DFT results

[DFT (PBEsol)] In3TePS (space group P3m1, #156) (remark: without LO-TO splitting): highest-frequency Γ mode without LO–TO splitting = 195 cm⁻¹
[DFT-LDA] ordered Ba0.75Ca0.25 (space group P4/mmm, #123), keeping the Ba3Sr lattice: Fermi-surface average of vF = 2.240 10⁵ m/s
[r2SCAN meta-GGA] Mg2Pd3Ga (space group P-3m1, #164), keeping the Mg2Pd3Sn lattice: ρ0 × λ (∥ c) = 9.788 10⁻¹⁶ Ω m²
[r2SCAN meta-GGA] LaSc3S4 (space group Pm-3m, #221), biaxially strained by +1.5% in the (001) plane, cell otherwise fixed: ⟨dNN⟩ = 2.722 Å, shortest S nearest-neighbour distance = 2.722 Å, longest S bond length in the first coordination shell = 2.763 Å
[DFT (PBEsol)] FeB-type LaSi (space group Pnma, #62): electron-phonon resistivity at 300 K = 60 μΩ·cm; vs experimental value: resistivity = 340 μΩ cm (293 K)
[r2SCAN meta-GGA] Ba2AlNbO6 (space group Fm-3m, #225): polycrystalline shear modulus in the Voigt-Reuss-Hill approximation = 104.8 GPa, isotropic Young's modulus in the Voigt–Reuss–Hill (VRH) scheme = 262.1 GPa, Poisson's ratio νH in the Hill approximation = 0.251, vL (polycrystal) = 7.004 km s⁻¹, S-wave velocity of the polycrystalline material = 4.040 km s⁻¹
[DFT (PBEsol)] BeAuVO4 (space group I-4, #82), keeping the BeAgVO4 lattice: frequency of the lowest Γ-point optical mode (negative values denote imaginary frequencies) = -78.25 cm⁻¹
[PET-OMat-S (machine-learned potential)] Pd2AgB (space group R3m, #160) (remark: without LO-TO splitting): highest-frequency Γ mode without LO–TO splitting = 483 cm⁻¹